Computed values

Q: What does PBE0-D3(BJ)//ωB97X-D3(BJ) give for the gas-phase DEA reaction GaHF2 + e⁻ → GaHF⁻ + F (remark: not checked against measurements)?
A: The thermodynamic energy threshold E_thr at 0 K is 3.63 eV.